First-principles data

According to HSE06@PBE, a 2D slab of Sn₂Ge₂S₃Te (remark: doubtful) has a CBM depth below vacuum of 4.08 eV.